crystal  space group  theory  remark  net moment [μB/atom]
Yb2MoN4  No. 70  r2SCAN  the magnetic order is undecided  0.00
NiCoSe4  No. 10  r2SCAN  -  0.00